Relaxed structures from a DFT study of these cases:
- N on O's site with added H near the interface of amorphous Al2O3 on amorphous InGaZnO4
- N on O's site near the interface of amorphous Al2O3 on amorphous InGaZnO4

They can include metastable forms and reference structures, such as a clean host or a free molecule. Learned potentials proposed many of the starting structures, and made any amorphous part.

A periodic cell (Al52Ga20HIn20NO157Zn20, charge +6), relaxed in HSE06:
271
Lattice="11 0 0 0 11 0 0 0 25.6374" pbc="T T T"
O 7.597 9.526 0.244
O 0.308 9.954 0.231
Ga 8.276 3.859 0.426
O 5.548 7.197 0.351
In 2.608 3.995 0.566
Zn 7.019 0.319 0.73
Zn 3.648 0.572 0.698
Ga 5.693 5.39 1.064
O 8.929 5.441 1.132
In 3.538 7.551 1.122
In 9.435 9.143 1.085
O 6.02 3.323 1.193
In 10.946 6.185 1.227
O 1.391 7.759 1.153
O 3.858 5.428 1.385
O 9.138 2.738 1.622
O 3.358 9.853 1.611
O 3.179 2.246 1.658
Zn 0.035 2.928 1.665
O 0.476 1.005 1.752
Zn 1.48 9.706 1.848
O 0.949 4.526 2.207
O 5.813 0.376 2.317
O 8.796 10.693 2.427
Ga 5.803 2.194 2.579
O 9.674 7.623 2.553
O 6.368 5.71 2.83
Zn 8.425 5.939 2.986
Ga 10.372 0.368 3.067
O 4.312 7.762 3.089
Ga 2.872 2.073 3.448
Zn 8.85 2.944 3.518
O 0.402 9.801 3.493
In 4.268 9.944 3.497
O 1.043 6.766 3.741
O 7.163 2.141 3.825
O 4.609 2.771 3.894
Zn 4.969 4.789 3.925
Ga 1.368 4.928 3.996
Ga 10.756 8.062 3.987
In 7.361 10.998 4.11
O 2.953 0.431 4.213
O 9.318 4.627 4.256
Zn 2.863 7.189 4.255
In 6.007 7.421 4.333
O 1.674 3.067 4.367
O 10.127 1.535 4.464
O 6.015 9.48 4.453
O 3.217 5.269 4.632
O 7.91 6.994 4.968
Zn 1.607 10.258 5.017
O 2.955 8.887 5.139
O 8.739 10.127 5.439
Ga 5.707 2.51 5.487
O 6.147 4.32 5.511
Zn 0.142 3.002 5.633
O 10.664 8.232 5.794
O 6.576 0.994 5.947
O 0.857 4.936 5.913
In 8.226 5.094 5.907
O 5.105 6.9 6.196
In 9.762 0.594 6.407
In 2.794 4.109 6.408
In 8.645 8.32 6.543
O 4.165 2.449 6.655
Zn 0.268 6.576 6.677
O 0.807 10.811 6.716
In 3.818 8.305 6.934
O 9.754 2.642 7.03
Zn 2.761 0.964 7.061
O 1.533 2.577 7.181
Zn 5.628 5.366 7.31
O 9.372 6.383 7.295
O 4.177 10.406 7.327
O 1.711 7.691 7.604
In 6.312 10.862 7.605
O 7.397 4.514 7.762
O 7.045 8.9 7.8
Ga 0.757 9.293 7.788
O 8.386 0.496 8.058
O 3.989 4.588 8.167
In 8.034 2.609 8.383
Ga 4.354 2.67 8.617
O 10.076 9.103 8.585
O 6.05 1.894 8.706
In 0.221 3.049 8.716
Zn 8.596 5.614 8.903
O 4.175 8.283 9.024
O 3.275 1.128 9.1
Ga 3.836 10.188 9.204
O 1.906 9.761 9.282
O 9.417 3.905 9.519
O 5.896 6.043 9.551
Zn 2.125 7.692 9.593
In 6.267 8.146 9.566
O 10.891 1.237 9.676
In 9.334 10.948 9.811
Zn 1.591 0.522 10.029
O 5.617 10.338 9.953
O 1.547 3.9 10.075
Ga 4.306 5.228 10.08
Ga 9.881 7.952 10.095
O 8.232 7.106 10.153
O 4.316 3.377 10.43
O 0.36 6.975 10.423
Zn 6.17 1.293 10.575
O 8.123 1.554 10.564
O 2.988 6.403 10.764
O 9.689 9.454 11.209
Ga 2.693 2.98 11.266
Zn 6.902 5.79 11.315
In 9.128 3.095 11.445
In 1.081 5.354 11.558
O 2.121 1.297 11.72
O 3.37 9.237 11.67
O 5.076 5.716 12.042
Ga 4.162 7.365 11.979
O 5.916 8.236 11.986
Zn 5.064 10.23 12.046
O 5.308 1.139 12.252
O 10.857 3.51 12.333
O 8.014 4.62 12.303
O 2.559 4.13 12.696
Ga 10.051 9.493 12.997
O 10.332 0.318 13.217
Ga 1.111 1.045 13.172
Ga 2.299 9.085 13.155
H 8.788 7.45 13.345
Zn 4.255 4.609 13.431
O 0.5 8.433 13.534
O 8.514 8.357 13.53
O 0.423 5.696 13.58
O 3.295 7.579 13.612
O 7.857 2.194 13.721
Ga 6.599 8.406 13.722
Ga 6.006 1.841 13.755
O 5.864 3.686 14.043
Al 0.158 4.008 14.021
Al 7.693 4.067 13.953
O 6.071 10.118 14.015
O 1.905 10.637 14.044
O 0.821 2.335 14.415
In 9.576 1.614 14.713
Al 0.61 7.006 14.693
O 9.507 3.777 14.85
O 7.492 5.576 14.939
O 5.791 7.602 15.248
O 4.164 5.679 15.332
O 5.149 1.253 15.353
Al 3.734 7.5 15.401
O 3.596 9.416 15.403
Al 5.077 10.461 15.406
O 9.434 10.053 15.525
O 2.026 6.784 15.696
Al 5.866 5.562 15.796
O 10.252 7.045 15.826
Al 2.092 10.309 15.821
O 3.091 3.356 15.853
N 8.64 10.911 15.942
O 0.754 4.257 16.025
Al 2.546 5.064 16.12
Al 1.482 2.476 16.151
Al 8.571 6.349 16.173
O 2.259 0.924 16.408
Al 4.612 2.645 16.411
O 8.261 8.085 16.525
O 0.689 9.416 16.496
O 10.565 1.923 16.606
Al 10.096 3.697 16.692
O 5.743 4 16.73
Al 10.004 8.638 16.668
Al 6.547 8.134 16.921
O 5.651 9.752 16.925
O 8.143 10.682 17.036
O 8.838 4.876 17.164
O 6.71 6.254 17.297
O 7.676 2.406 17.441
O 4.021 7.604 17.376
Al 7.243 4.047 17.666
O 2.845 10.126 17.843
O 2.593 5.186 17.906
O 4.32 1.877 17.988
Al 4.31 9.232 17.982
O 1.589 2.563 18.122
Al 2.656 0.992 18.245
Al 7.751 1.008 18.344
Al 1.188 9.489 18.267
O 10.297 3.449 18.539
Al 2.888 6.806 18.502
O 10.255 8.97 18.53
Al 10.88 1.761 18.688
Al 1.277 4.259 18.749
O 1.456 7.808 18.678
O 6.668 8.269 18.696
O 0.884 0.178 18.856
O 0.146 5.62 18.891
O 9.34 0.757 19.001
Al 7.205 6.592 19.098
O 6.373 0.339 19.25
O 8.966 6.696 19.199
Al 9.472 4.925 19.278
Al 10.748 7.275 19.306
O 7.435 4.593 19.351
Al 5.03 1.508 19.552
O 4.591 9.344 19.735
Al 9.554 10.157 19.72
Al 6.399 9.55 19.851
O 3.48 0.739 20.036
O 3.585 6.67 20.131
O 1.923 4.206 20.433
O 6.071 6.298 20.424
O 8.055 9.788 20.429
O 0.489 1.915 20.484
O 6.036 2.614 20.596
O 1.861 9.638 20.7
Al 0.916 0.199 20.767
Al 6.195 4.559 20.856
O 9.78 4.717 21.005
O 0.035 7.424 21.029
Al 3.55 10.109 21.017
Al 2.97 5.416 21.176
Al 4.963 7.457 21.226
O 10.399 10.393 21.182
O 6.184 8.788 21.53
Al 1.284 2.991 21.571
O 4.423 4.496 21.675
Al 1.555 8.139 21.81
Al 0.053 5.776 21.88
O 3.526 8.47 22.034
Al 6.854 1.913 22.058
Al 7.638 9.611 22.136
O 1.825 6.303 22.184
O 8.478 2.454 22.414
O 7.204 4.823 22.357
O 1.101 0.4 22.533
Al 8.944 4.328 22.534
O 3.968 0.015 22.61
O 6.853 0.185 22.63
O 2.695 2.485 22.572
O 0.434 4.018 22.703
Al 4.157 3.356 23.001
O 5.083 6.729 23.02
Al 10.628 10.278 22.973
O 9.757 5.998 23.115
O 9.046 9.173 23.098
O 5.673 2.477 23.209
Al 2.548 0.856 23.302
O 0.73 8.838 23.298
Al 6.526 5.866 23.653
Al 4.132 8.103 23.67
Al 5.383 10.964 23.688
Al 9.27 7.52 23.823
Al 8.952 1.927 24.064
O 7.536 7.254 24.137
O 10.126 0.624 24.229
O 5.404 9.262 24.206
O 9.403 3.692 24.365
Al 0.195 4.006 24.427
O 4.101 3.562 24.738
O 2.833 8.072 24.782
O 2.25 0.534 24.956
O 6.621 4.726 25.047
Al 5.782 2.745 25.07
Al 1.038 8.409 25.055
O 5.263 0.892 25.195
O 7.575 2.008 25.176
Al 6.572 8.335 25.182
O 1.056 5.235 25.277
O 10.258 7.703 25.272
O 0.702 2.621 25.372
Al 0.565 0.782 25.545

A periodic cell (Al52Ga20HIn20NO157Zn20, charge +5, net moment 1 μB), relaxed in HSE06:
271
Lattice="11 0 0 0 11 0 0 0 25.6374" pbc="T T T"
O 0.32 9.948 0.246
O 7.605 9.52 0.258
Ga 8.286 3.855 0.437
O 5.571 7.196 0.376
In 2.619 3.99 0.56
Zn 7.001 0.309 0.723
Zn 3.655 0.573 0.704
Ga 5.703 5.385 1.076
In 3.554 7.549 1.12
In 9.444 9.14 1.097
O 6.024 3.321 1.203
O 8.931 5.438 1.15
In 10.952 6.183 1.235
O 1.404 7.752 1.155
O 3.865 5.426 1.375
O 9.146 2.74 1.642
O 3.37 9.847 1.611
O 3.183 2.248 1.665
Zn 0.045 2.926 1.675
O 0.478 1.002 1.765
Zn 1.493 9.694 1.86
O 0.951 4.527 2.22
O 5.817 0.375 2.322
O 8.815 10.674 2.459
Ga 5.822 2.191 2.594
O 9.684 7.617 2.567
O 6.375 5.696 2.851
Zn 8.435 5.926 3.011
Ga 10.389 0.362 3.091
O 4.322 7.754 3.094
Ga 2.881 2.074 3.457
Zn 8.864 2.935 3.542
O 0.419 9.792 3.509
In 4.284 9.938 3.497
O 7.179 2.126 3.841
O 1.056 6.766 3.752
O 4.623 2.762 3.908
Zn 4.989 4.776 3.963
Ga 1.376 4.925 4.008
Ga 10.764 8.056 4.005
In 7.379 10.989 4.135
O 2.959 0.422 4.197
O 9.32 4.621 4.285
Zn 2.878 7.184 4.265
In 6.018 7.41 4.347
O 1.678 3.062 4.376
O 6.035 9.466 4.442
O 10.136 1.525 4.491
O 3.227 5.261 4.644
O 7.916 6.981 5.003
Zn 1.628 10.256 5.033
O 2.975 8.884 5.146
Ga 5.703 2.493 5.516
O 6.161 4.299 5.545
O 8.742 10.128 5.484
Zn 0.149 2.999 5.656
O 10.658 8.221 5.809
O 0.862 4.94 5.921
O 6.559 0.967 5.958
In 8.243 5.083 5.95
O 5.108 6.89 6.206
In 2.795 4.115 6.431
In 9.765 0.598 6.452
In 8.647 8.314 6.583
O 4.154 2.444 6.667
Zn 0.27 6.575 6.705
O 0.816 10.808 6.724
In 3.83 8.306 6.949
O 9.744 2.655 7.047
Zn 2.743 0.966 7.096
O 1.522 2.587 7.199
Zn 5.645 5.375 7.349
O 9.381 6.381 7.341
O 4.177 10.405 7.34
O 1.714 7.698 7.609
In 6.32 10.858 7.643
O 7.413 4.525 7.805
O 7.044 8.888 7.839
Ga 0.757 9.299 7.811
O 8.392 0.493 8.099
O 3.994 4.593 8.175
In 8.043 2.613 8.433
Ga 4.355 2.671 8.629
O 10.084 9.105 8.62
O 6.053 1.9 8.71
In 0.216 3.055 8.752
Zn 8.613 5.626 8.968
O 4.177 8.282 9.035
O 3.272 1.131 9.109
Ga 3.833 10.187 9.217
O 1.907 9.762 9.29
O 10.899 1.21 9.638
O 9.414 3.898 9.573
O 5.904 6.041 9.567
Zn 2.121 7.689 9.6
In 6.261 8.153 9.623
In 9.337 10.943 9.874
O 5.609 10.354 9.957
Zn 1.591 0.514 10.061
O 1.554 3.907 10.083
Ga 4.308 5.23 10.107
O 8.253 7.133 10.233
Ga 9.914 7.982 10.158
O 4.323 3.378 10.43
O 0.368 6.956 10.418
Zn 6.161 1.29 10.585
O 8.113 1.554 10.579
O 2.981 6.404 10.761
Ga 2.703 2.985 11.274
Zn 6.868 5.762 11.347
O 9.725 9.47 11.286
In 9.106 3.069 11.518
In 1.065 5.347 11.589
O 2.115 1.313 11.727
O 3.325 9.252 11.669
O 5.874 8.213 11.936
O 5.044 5.704 12.048
Ga 4.13 7.368 11.981
Zn 4.989 10.258 12.079
O 5.274 1.173 12.244
O 10.854 3.536 12.342
O 7.991 4.615 12.318
H 8.389 7.874 12.409
O 2.566 4.14 12.69
O 10.309 0.416 13.156
Ga 1.076 1.082 13.172
Ga 2.248 9.091 13.157
Ga 9.973 9.549 13.161
O 8.39 8.285 13.286
Zn 4.235 4.622 13.472
O 0.443 5.689 13.617
O 3.275 7.592 13.61
O 0.475 8.449 13.553
Ga 5.998 1.853 13.746
O 7.847 2.218 13.682
Ga 6.552 8.39 13.706
O 5.939 10.088 13.941
Al 0.142 4.005 14.048
Al 7.671 4.07 13.971
O 1.878 10.663 14.033
O 5.84 3.688 14.064
O 0.842 2.364 14.43
Al 0.586 7.029 14.709
In 9.523 1.575 14.776
O 9.497 3.755 14.87
O 7.469 5.549 14.977
O 9.421 9.83 15.138
O 5.754 7.607 15.233
O 5.143 1.249 15.335
O 4.153 5.679 15.352
Al 3.72 7.509 15.402
O 3.553 9.423 15.411
Al 5.042 10.457 15.39
N 8.582 10.78 15.586
O 2.016 6.799 15.704
Al 5.852 5.541 15.837
Al 2.058 10.338 15.804
O 3.085 3.372 15.862
O 10.251 7.094 15.85
O 0.744 4.269 16.06
Al 2.523 5.077 16.134
Al 8.605 6.356 16.13
Al 1.478 2.482 16.166
O 2.282 0.939 16.413
Al 4.6 2.637 16.396
O 8.215 8.054 16.496
O 0.648 9.487 16.495
O 10.607 1.927 16.631
Al 9.909 8.761 16.602
Al 10.086 3.686 16.706
O 5.756 3.962 16.749
Al 6.52 8.125 16.907
O 5.641 9.754 16.899
O 8.444 10.609 16.879
O 8.839 4.894 17.169
O 7.778 2.37 17.309
O 6.636 6.258 17.32
O 4.013 7.62 17.378
Al 7.279 3.984 17.646
O 2.584 5.202 17.918
O 2.836 10.135 17.861
O 4.338 1.867 17.971
Al 4.305 9.251 17.973
Al 7.854 0.882 18.104
O 1.608 2.566 18.145
Al 1.158 9.503 18.237
Al 2.675 0.996 18.254
Al 2.878 6.826 18.502
O 10.242 8.98 18.531
O 10.312 3.461 18.551
Al 10.885 1.759 18.683
Al 1.263 4.268 18.749
O 1.455 7.836 18.69
O 6.678 8.277 18.683
O 0.894 0.18 18.882
O 0.142 5.639 18.902
O 9.348 0.769 19.003
O 6.448 0.323 19.115
Al 7.192 6.59 19.067
O 8.948 6.694 19.219
O 7.441 4.548 19.332
Al 9.47 4.936 19.275
Al 10.73 7.3 19.288
Al 5.109 1.475 19.497
O 4.615 9.355 19.727
Al 9.562 10.178 19.718
Al 6.428 9.566 19.817
O 3.551 0.737 20.032
O 3.595 6.676 20.127
O 1.915 4.22 20.44
O 6.084 6.282 20.416
O 8.067 9.797 20.434
O 0.494 1.918 20.498
O 6.056 2.586 20.591
O 1.88 9.664 20.747
Al 0.911 0.203 20.782
Al 6.214 4.54 20.834
O 9.787 4.717 21.004
O 0.039 7.435 21.022
Al 3.575 10.12 21.01
Al 2.98 5.42 21.168
Al 4.982 7.457 21.206
O 10.399 10.392 21.195
O 6.198 8.785 21.517
Al 1.289 2.998 21.572
O 4.433 4.488 21.666
Al 1.561 8.147 21.804
Al 0.059 5.785 21.862
O 3.55 8.466 22.026
Al 6.872 1.905 22.05
Al 7.646 9.604 22.127
O 1.833 6.308 22.181
O 8.493 2.448 22.428
O 7.216 4.81 22.351
Al 8.961 4.323 22.531
O 3.968 0.011 22.627
O 6.86 0.179 22.632
O 1.085 0.412 22.557
O 2.699 2.482 22.575
O 0.433 4.016 22.709
Al 4.171 3.344 22.987
O 5.1 6.723 23.021
Al 10.628 10.276 22.98
O 9.771 5.997 23.116
O 9.046 9.17 23.108
O 5.691 2.471 23.208
Al 2.547 0.854 23.308
O 0.733 8.835 23.307
Al 6.539 5.853 23.645
Al 4.145 8.1 23.659
Al 5.39 10.96 23.687
Al 9.282 7.516 23.825
Al 8.959 1.926 24.077
O 7.549 7.239 24.145
O 5.418 9.256 24.21
O 10.123 0.617 24.255
O 9.409 3.692 24.381
Al 0.201 4.005 24.431
O 4.109 3.552 24.73
O 2.849 8.07 24.781
O 2.255 0.536 24.967
O 6.626 4.718 25.049
Al 5.793 2.749 25.069
Al 1.05 8.405 25.058
O 5.274 0.888 25.198
O 7.583 2.009 25.191
Al 6.586 8.325 25.184
O 1.063 5.231 25.287
O 10.264 7.7 25.282
O 0.707 2.62 25.382
Al 0.569 0.778 25.555

A periodic cell (Al52Ga20HIn20NO157Zn20, charge +4), relaxed in HSE06:
271
Lattice="11 0 0 0 11 0 0 0 25.6374" pbc="T T T"
O 0.332 9.947 0.249
O 7.612 9.518 0.263
Ga 8.296 3.859 0.437
O 5.591 7.195 0.393
In 2.626 3.987 0.551
Zn 6.997 0.306 0.718
Zn 3.667 0.574 0.707
Ga 5.71 5.38 1.084
In 3.568 7.549 1.116
In 9.453 9.142 1.1
O 6.024 3.319 1.208
O 8.935 5.442 1.16
In 10.958 6.184 1.239
O 1.415 7.749 1.153
O 3.87 5.427 1.364
O 9.153 2.747 1.647
O 3.381 9.84 1.604
O 3.184 2.251 1.664
Zn 0.052 2.925 1.675
O 0.48 1.002 1.768
Zn 1.503 9.69 1.862
O 0.955 4.527 2.222
O 5.812 0.375 2.314
O 8.828 10.666 2.472
Ga 5.837 2.188 2.602
O 9.688 7.616 2.573
O 6.378 5.686 2.864
Zn 8.44 5.921 3.024
Ga 10.401 0.358 3.102
O 4.33 7.747 3.094
Ga 2.886 2.074 3.457
Zn 8.875 2.93 3.549
O 0.43 9.786 3.512
In 4.297 9.933 3.49
O 1.062 6.763 3.749
O 7.197 2.108 3.84
O 4.63 2.753 3.912
Zn 5.001 4.767 3.989
Ga 1.381 4.92 4.009
Ga 10.769 8.053 4.011
In 7.393 10.982 4.15
O 2.961 0.411 4.171
O 9.315 4.617 4.297
Zn 2.884 7.177 4.262
O 1.676 3.054 4.377
In 6.022 7.401 4.36
O 6.05 9.455 4.425
O 10.143 1.519 4.503
O 3.229 5.253 4.644
O 7.917 6.973 5.024
Zn 1.643 10.253 5.034
O 2.986 8.877 5.142
Ga 5.681 2.48 5.54
O 8.75 10.127 5.507
O 6.161 4.279 5.565
Zn 0.146 3.001 5.67
O 10.655 8.211 5.812
O 0.861 4.941 5.914
O 6.527 0.943 5.952
In 8.241 5.07 5.97
O 5.104 6.878 6.212
In 2.788 4.119 6.445
In 9.768 0.602 6.479
In 8.653 8.31 6.613
O 4.126 2.431 6.67
Zn 0.267 6.567 6.715
O 0.824 10.803 6.72
In 3.827 8.299 6.954
Zn 2.705 0.963 7.124
O 9.725 2.663 7.052
O 1.501 2.6 7.212
O 4.161 10.399 7.342
Zn 5.649 5.388 7.4
O 9.386 6.365 7.356
O 1.71 7.691 7.606
In 6.305 10.855 7.658
O 7.415 4.522 7.824
O 7.029 8.881 7.847
Ga 0.749 9.293 7.813
O 8.376 0.486 8.107
O 3.981 4.586 8.175
In 8.038 2.608 8.464
Ga 4.336 2.668 8.635
O 10.07 9.085 8.605
O 6.038 1.902 8.702
In 0.2 3.054 8.782
Zn 8.627 5.607 8.995
O 4.168 8.278 9.035
O 3.254 1.123 9.112
Ga 3.815 10.177 9.221
O 1.89 9.751 9.29
O 10.9 1.161 9.556
O 9.4 3.873 9.616
O 5.887 6.034 9.556
Zn 2.104 7.677 9.604
In 6.248 8.151 9.639
In 9.322 10.938 9.891
O 5.59 10.364 9.953
Zn 1.578 0.497 10.084
O 1.542 3.91 10.096
Ga 4.3 5.226 10.138
O 8.245 7.13 10.228
Ga 9.906 7.978 10.167
O 4.306 3.371 10.427
O 0.35 6.933 10.407
Zn 6.143 1.288 10.583
O 8.095 1.546 10.573
O 2.967 6.407 10.765
Ga 2.692 2.987 11.29
O 9.726 9.467 11.285
Zn 6.861 5.787 11.367
In 9.062 3.032 11.595
In 1.033 5.339 11.619
O 3.293 9.259 11.648
O 2.087 1.321 11.73
O 5.865 8.178 11.896
O 5.026 5.686 12.036
Ga 4.122 7.37 11.974
Zn 4.907 10.302 12.083
O 5.229 1.221 12.226
O 10.84 3.535 12.348
O 7.996 4.65 12.331
H 8.317 7.883 12.328
O 2.569 4.159 12.687
O 10.281 0.46 13.097
Ga 2.222 9.086 13.149
Ga 1.031 1.095 13.177
O 8.344 8.256 13.219
Ga 9.952 9.559 13.185
Zn 4.224 4.64 13.497
O 0.473 8.428 13.521
O 7.834 2.245 13.593
O 3.287 7.609 13.602
Ga 5.989 1.882 13.723
O 0.413 5.672 13.651
Ga 6.543 8.414 13.686
O 5.829 10.079 13.863
Al 7.678 4.084 13.981
O 1.86 10.667 14.014
O 5.841 3.713 14.083
Al 0.117 3.976 14.069
O 0.884 2.38 14.437
Al 0.56 7.039 14.725
In 9.416 1.466 14.848
O 9.479 3.688 14.886
O 7.488 5.552 14.998
O 9.449 9.806 15.012
O 5.745 7.631 15.216
O 5.154 1.259 15.315
O 4.164 5.687 15.359
Al 3.725 7.524 15.398
O 3.543 9.437 15.42
Al 5.047 10.464 15.374
N 8.394 10.705 15.473
O 2.02 6.801 15.687
Al 5.866 5.534 15.847
Al 2.047 10.358 15.783
O 3.095 3.386 15.869
O 10.251 7.143 15.878
O 0.738 4.267 16.079
Al 2.518 5.085 16.132
Al 8.632 6.382 16.144
Al 1.486 2.48 16.169
O 2.316 0.946 16.411
Al 4.608 2.637 16.39
O 8.196 8.064 16.481
O 0.644 9.53 16.491
Al 9.825 8.915 16.563
O 10.643 1.913 16.657
Al 10.082 3.655 16.704
O 5.78 3.948 16.756
Al 6.517 8.146 16.889
O 5.636 9.771 16.892
O 8.616 10.583 16.885
O 8.85 4.89 17.175
O 7.824 2.339 17.286
O 6.615 6.273 17.321
O 4.011 7.631 17.374
Al 7.307 3.946 17.642
O 2.58 5.214 17.917
O 2.841 10.146 17.89
Al 7.925 0.812 18.037
O 4.361 1.864 17.965
Al 4.306 9.261 17.969
O 1.635 2.567 18.157
Al 1.146 9.515 18.216
Al 2.695 0.998 18.255
Al 2.876 6.84 18.494
O 10.338 3.47 18.556
O 10.254 9.003 18.55
Al 10.898 1.757 18.672
Al 1.257 4.271 18.739
O 1.463 7.856 18.694
O 6.678 8.286 18.674
O 0.906 0.186 18.899
O 0.15 5.656 18.914
O 9.361 0.792 19.043
Al 7.189 6.599 19.044
O 6.485 0.315 19.089
O 8.945 6.699 19.207
O 7.445 4.537 19.323
Al 9.478 4.948 19.258
Al 10.728 7.325 19.267
Al 5.152 1.464 19.476
O 4.63 9.345 19.731
Al 9.576 10.192 19.727
Al 6.448 9.575 19.804
O 3.595 0.739 20.037
O 3.605 6.681 20.117
O 1.917 4.23 20.437
O 6.098 6.286 20.411
O 8.083 9.79 20.439
O 0.506 1.923 20.507
O 6.073 2.583 20.59
Al 0.913 0.211 20.792
Al 6.23 4.542 20.819
O 1.892 9.683 20.776
O 9.788 4.726 20.995
O 0.04 7.449 21.014
Al 3.591 10.128 21.005
Al 2.989 5.426 21.157
Al 4.99 7.473 21.182
O 10.403 10.4 21.214
O 6.207 8.792 21.52
Al 1.299 3.007 21.569
O 4.442 4.491 21.658
Al 0.062 5.797 21.837
Al 1.563 8.155 21.796
Al 6.886 1.906 22.045
O 3.563 8.465 22.022
Al 7.657 9.606 22.125
O 1.836 6.315 22.169
O 7.228 4.809 22.347
O 8.505 2.45 22.434
Al 8.975 4.324 22.522
O 3.974 0.01 22.637
O 6.873 0.182 22.637
O 1.085 0.421 22.576
O 2.707 2.486 22.577
O 0.43 4.016 22.706
Al 4.184 3.345 22.977
O 5.113 6.722 23.023
Al 10.636 10.279 22.989
O 9.784 6 23.111
O 9.051 9.172 23.121
O 5.706 2.476 23.207
Al 2.554 0.858 23.311
O 0.737 8.832 23.312
Al 6.55 5.85 23.639
Al 4.157 8.098 23.648
Al 5.4 10.956 23.685
Al 9.293 7.516 23.824
Al 8.965 1.93 24.082
O 7.562 7.232 24.152
O 5.427 9.253 24.216
O 10.125 0.618 24.272
O 9.416 3.696 24.389
Al 0.207 4.01 24.427
O 4.118 3.552 24.724
O 2.862 8.067 24.778
O 2.265 0.543 24.974
Al 5.802 2.753 25.067
O 6.634 4.715 25.051
Al 1.062 8.402 25.058
O 5.283 0.888 25.196
O 7.59 2.013 25.197
Al 6.597 8.32 25.185
O 1.069 5.232 25.288
O 10.271 7.698 25.287
O 0.716 2.624 25.383
Al 0.577 0.78 25.557
